Simulation summary

rhombohedral LaAlO₃ (space group R3̄c), substitutional Re impurity at the Al site (Re_Al), with the pure elements as reservoirs
functional: HSE
remark: a hybrid suits this metal reservoir poorly; not checked against measurements
defect formation energy at mid-gap: 5.40 eV
thermodynamically stable charge state at E_F = E_VBM + E_g/2: 1 e
formation energy E_f of the defect with charge +4 for a Fermi level at the top of the valence band: -2.85 eV
formation energy E_f of the defect with charge +3 for a Fermi level at the top of the valence band: -1.52 eV
formation energy E_f of the defect with charge +2 for a Fermi level at the top of the valence band: 0.32 eV
formation energy E_f of the defect with charge +1 for a Fermi level at the top of the valence band: 2.66 eV

α-Bi₂Te₃, substitutional Mo impurity at the Bi site (Mo_Bi), with the pure elements as reservoirs
functional: r²SCAN+rVV10 with HSE06 band edges
remark: not checked against measurements
defect formation energy at mid-gap: 0.94 eV
thermodynamically stable charge state at E_F = E_VBM + E_g/2: 0.00 e

Zn₂SnO₄ (space group P4₁22), substitutional Ru impurity at the Sn site (Ru_Sn), with the pure elements as reservoirs
functional: rev-vdW-DF2 with HSE06 band edges
remark: not checked against measurements
defect formation energy at mid-gap: 2.06 eV
thermodynamically stable charge state at E_F = E_VBM + E_g/2: 1 e

MgZnO2 (space group Pmc21), Gd on Zn's site, an ordered alloy, with the pure elements as reservoirs
functional: rev-vdW-DF2 with HSE06 band edges
remark: the guest's 4f shell is frozen; not checked against measurements
defect formation energy at mid-gap: -4.04 eV
thermodynamically stable charge state at E_F = E_VBM + E_g/2: 1 e

CuAu-ordered Ga₀.₅Al₀.₅As, Co interstitial (Coᵢ), an ordered alloy, with the pure elements as reservoirs
functional: rev-vdW-DF2 with HSE06 band edges
remark: a lower state may be missing; not checked against measurements
defect formation energy at mid-gap: 2.12 eV
thermodynamically stable charge state at E_F = E_VBM + E_g/2: 1 e

3R-MoS2 (space group R3m), Sr on Mo's site, with the pure elements as reservoirs
functional: r²SCAN+rVV10 with HSE06 band edges
remark: not checked against measurements
defect formation energy at mid-gap: 3.96 eV
thermodynamically stable charge state at E_F = E_VBM + E_g/2: -1 e

alpha-Sb₂Te₃, Li interstitial (Liᵢ), with the pure elements as reservoirs
functional: r²SCAN+rVV10 with HSE06 band edges
remark: an unsure finite-size correction; a lower state may be missing; not checked against measurements
defect formation energy at mid-gap: -1.11 eV
thermodynamically stable charge state at E_F = E_VBM + E_g/2: 1 e

ordered Hf₀.₅Zr₀.₅O₂ (space group P2₁), substitutional Ba impurity at the Hf site (Ba_Hf), an ordered alloy, with the pure elements as reservoirs
functional: HSE
remark: a hybrid suits this metal reservoir poorly; not checked against measurements
defect formation energy at mid-gap: 6.03 eV
thermodynamically stable charge state at E_F = E_VBM + E_g/2: -2 e
formation energy E_f of the defect with charge 0 for a Fermi level at the top of the valence band: 8.55 eV
formation energy E_f of the defect with charge -2 for a Fermi level at the top of the valence band: 11.76 eV

orthorhombic Sb₂Se₃ (space group Pnma), F interstitial (Fᵢ), with the pure elements as reservoirs
functional: HSE
remark: a lower state may be missing; not checked against measurements
defect formation energy at mid-gap: -2.27 eV
thermodynamically stable charge state at E_F = E_VBM + E_g/2: -1 e
formation energy E_f of the defect with charge +1 for a Fermi level at the top of the valence band: -2.46 eV
formation energy E_f of the defect with charge -1 for a Fermi level at the top of the valence band: -1.54 eV

ordered Ga₀.₈₇₅Al₀.₁₂₅As (space group F4̄3m), F interstitial (Fᵢ), an ordered alloy, with the pure elements as reservoirs
functional: HSE
remark: a lower state may be missing; not checked against measurements
defect formation energy at mid-gap: -2.50 eV
thermodynamically stable charge state at E_F = E_VBM + E_g/2: -1 e
formation energy E_f of the defect with charge +1 for a Fermi level at the top of the valence band: -2.10 eV
formation energy E_f of the defect with charge -1 for a Fermi level at the top of the valence band: -1.76 eV

ordered ZnSe₀.₂₅S₀.₇₅ (space group P4̄3m), substitutional Sn impurity at the Se site (Sn_Se), an ordered alloy, with the pure elements as reservoirs
functional: r²SCAN with HSE06 band edges
remark: not checked against measurements
defect formation energy at mid-gap: 4.55 eV
thermodynamically stable charge state at E_F = E_VBM + E_g/2: 0.00 e

MgZnSe2 (space group P-4m2), P on Se's site, an ordered alloy, with the pure elements as reservoirs
functional: HSE
remark: not checked against measurements
defect formation energy at mid-gap: 2.27 eV
thermodynamically stable charge state at E_F = E_VBM + E_g/2: -1 e
formation energy E_f of the defect with charge +3 for a Fermi level at the top of the valence band: 1.99 eV
formation energy E_f of the defect with charge +2 for a Fermi level at the top of the valence band: 2.12 eV
formation energy E_f of the defect with charge +1 for a Fermi level at the top of the valence band: 2.33 eV
formation energy E_f of the defect with charge 0 for a Fermi level at the top of the valence band: 2.73 eV

ordered In₀.₂₅Al₀.₇₅As (space group P4̄3m), substitutional Cd impurity at the In site (Cd_In), an ordered alloy, with the pure elements as reservoirs
functional: rev-vdW-DF2 with HSE06 band edges
remark: not checked against measurements
defect formation energy at mid-gap: 0.43 eV
thermodynamically stable charge state at E_F = E_VBM + E_g/2: -1 e

ordered GeSe₀.₇₅S₀.₂₅ (space group P1̄), substitutional Mn impurity at the Ge site (Mn_Ge), an ordered alloy, on the 2i site with 1 S + 2 Se neighbours at a mean 2.53 Å, with the pure elements as reservoirs
functional: rev-vdW-DF2 with HSE06 band edges
remark: not checked against measurements
defect formation energy at mid-gap: 0.22 eV
thermodynamically stable charge state at E_F = E_VBM + E_g/2: 0.00 e

Bi₃SbTe₆ (space group R3̄m), Mo interstitial (Moᵢ), an ordered alloy, with the pure elements as reservoirs
functional: r²SCAN+rVV10 with HSE06 band edges
remark: a lower state may be missing; not checked against measurements
defect formation energy at mid-gap: 1.72 eV
thermodynamically stable charge state at E_F = E_VBM + E_g/2: 3 e

Si₂CN₄ (space group Aea2), substitutional Bi impurity at the Si site (Bi_Si), with the pure elements as reservoirs
functional: HSE
remark: not checked against measurements
defect formation energy at mid-gap: 5.24 eV
thermodynamically stable charge state at E_F = E_VBM + E_g/2: -1 e
formation energy E_f of the defect with charge +1 for a Fermi level at the top of the valence band: 5.98 eV
formation energy E_f of the defect with charge 0 for a Fermi level at the top of the valence band: 6.77 eV
formation energy E_f of the defect with charge -1 for a Fermi level at the top of the valence band: 8.13 eV
formation energy E_f of the defect with charge -2 for a Fermi level at the top of the valence band: 13.27 eV

wurtzite CdSe, Fe interstitial (Feᵢ), with the pure elements as reservoirs
functional: HSE
remark: a lower state may be missing; a hybrid suits this metal reservoir poorly; not checked against measurements
defect formation energy at mid-gap: 0.59 eV
thermodynamically stable charge state at E_F = E_VBM + E_g/2: 2 e
formation energy E_f of the defect with charge +2 for a Fermi level at the top of the valence band: -0.99 eV
formation energy E_f of the defect with charge +1 for a Fermi level at the top of the valence band: 0.21 eV

ordered In₀.₂₅Al₀.₇₅P (space group P4̄3m), substitutional Be impurity at the In site (Be_In), an ordered alloy, with the pure elements as reservoirs
functional: rev-vdW-DF2 with HSE06 band edges
remark: not checked against measurements
defect formation energy at mid-gap: -0.14 eV
thermodynamically stable charge state at E_F = E_VBM + E_g/2: -1 e

rhombohedral BaTiO3 (space group R3m), Sb on Ba's site, with the pure elements as reservoirs
functional: rev-vdW-DF2 with HSE06 band edges
remark: not checked against measurements
defect formation energy at mid-gap: 4.39 eV
thermodynamically stable charge state at E_F = E_VBM + E_g/2: 1 e

ordered AlSb₀.₅As₀.₅ (space group P4̄m2), substitutional La impurity at the Al site (La_Al), an ordered alloy, with the pure elements as reservoirs
functional: r²SCAN+rVV10 with HSE06 band edges
remark: not converged with the cell's size; not checked against measurements
defect formation energy at mid-gap: -0.21 eV
thermodynamically stable charge state at E_F = E_VBM + E_g/2: 0.00 e

luzonite-type Ga₀.₇₅Al₀.₂₅As, substitutional Li impurity at the Al site (Li_Al), an ordered alloy, with the pure elements as reservoirs
functional: rev-vdW-DF2 with HSE06 band edges
remark: not checked against measurements
defect formation energy at mid-gap: 0.91 eV
thermodynamically stable charge state at E_F = E_VBM + E_g/2: -2 e

ordered Sc₀.₁₂₅Al₀.₈₇₅N (space group Cm), substitutional Ir impurity at the Sc site (Ir_Sc), an ordered alloy, with the pure elements as reservoirs
functional: r²SCAN with HSE06 band edges
remark: not checked against measurements
defect formation energy at mid-gap: 7.54 eV
thermodynamically stable charge state at E_F = E_VBM + E_g/2: 1 e

GaAlSb2 (space group P-4m2), interstitial N, an ordered alloy, with the pure elements as reservoirs
functional: HSE
remark: a lower state may be missing; not checked against measurements
defect formation energy at mid-gap: 1.68 eV
thermodynamically stable charge state at E_F = E_VBM + E_g/2: 0.00 e
formation energy E_f of the defect with charge 0 for a Fermi level at the top of the valence band: 1.68 eV
formation energy E_f of the defect with charge -1 for a Fermi level at the top of the valence band: 2.25 eV

BiSbTe₃ (space group P2/m), Pd interstitial (Pdᵢ), an ordered alloy, with the pure elements as reservoirs
functional: r²SCAN+rVV10 with HSE06 band edges
remark: an unsure finite-size correction; a lower state may be missing; not checked against measurements
defect formation energy at mid-gap: 0.22 eV
thermodynamically stable charge state at E_F = E_VBM + E_g/2: 0.00 e

ceria (CeO2) (space group Fm-3m), interstitial Pt, with the pure elements as reservoirs
functional: r²SCAN with HSE06 band edges
remark: a lower state may be missing; not checked against measurements
defect formation energy at mid-gap: 3.29 eV
thermodynamically stable charge state at E_F = E_VBM + E_g/2: 2 e

B1 PbSe, Zn interstitial (Znᵢ), with the pure elements as reservoirs
functional: r²SCAN+rVV10 with HSE06 band edges
remark: a lower state may be missing; not checked against measurements
defect formation energy at mid-gap: 0.53 eV
thermodynamically stable charge state at E_F = E_VBM + E_g/2: 2 e

Y₃Al₅O₁₂ garnet, substitutional Fe impurity at the Al site (Fe_Al), on the 24d site with 4 O neighbours at a mean 1.77 Å, with the pure elements as reservoirs
functional: r²SCAN with HSE06 band edges
remark: not checked against measurements
defect formation energy at mid-gap: 4.32 eV
thermodynamically stable charge state at E_F = E_VBM + E_g/2: 0.00 e

ordered Ga₀.₂₅Al₀.₇₅P (space group P4̄3m), F interstitial (Fᵢ), an ordered alloy, with the pure elements as reservoirs
functional: r²SCAN with HSE06 band edges
remark: a lower state may be missing; not checked against measurements
defect formation energy at mid-gap: -2.57 eV
thermodynamically stable charge state at E_F = E_VBM + E_g/2: -1 e

ordered Mg₀.₁₂₅Zn₀.₈₇₅Se (space group F4̄3m), P interstitial (Pᵢ), an ordered alloy, with the pure elements as reservoirs
functional: HSE
remark: a lower state may be missing; not checked against measurements
defect formation energy at mid-gap: 3.29 eV
thermodynamically stable charge state at E_F = E_VBM + E_g/2: 1 e
formation energy E_f of the defect with charge +1 for a Fermi level at the top of the valence band: 2.04 eV
formation energy E_f of the defect with charge 0 for a Fermi level at the top of the valence band: 3.45 eV
formation energy E_f of the defect with charge -1 for a Fermi level at the top of the valence band: 5.11 eV

cubic GaP, Mn interstitial (Mnᵢ), with the pure elements as reservoirs
functional: r²SCAN with HSE06 band edges
remark: a lower state may be missing; not checked against measurements
defect formation energy at mid-gap: 2.06 eV
thermodynamically stable charge state at E_F = E_VBM + E_g/2: 1 e

As₂Se₃ (space group C2/m), substitutional Nb impurity at the As site (Nb_As), on the 4i site with 6 Se neighbours at a mean 2.68 Å, with the pure elements as reservoirs
functional: r²SCAN+rVV10 with HSE06 band edges
remark: not checked against measurements
defect formation energy at mid-gap: -1.88 eV
thermodynamically stable charge state at E_F = E_VBM + E_g/2: 2 e

corundum-type Ga₂O₃, substitutional Rh impurity at the Ga site (Rh_Ga), with the pure elements as reservoirs
functional: HSE
remark: a hybrid suits this metal reservoir poorly; not checked against measurements
defect formation energy at mid-gap: 2.70 eV
thermodynamically stable charge state at E_F = E_VBM + E_g/2: 0.00 e
formation energy E_f of the defect with charge +3 for a Fermi level at the top of the valence band: 0.11 eV
formation energy E_f of the defect with charge +2 for a Fermi level at the top of the valence band: 0.35 eV
formation energy E_f of the defect with charge +1 for a Fermi level at the top of the valence band: 1.07 eV
formation energy E_f of the defect with charge 0 for a Fermi level at the top of the valence band: 2.70 eV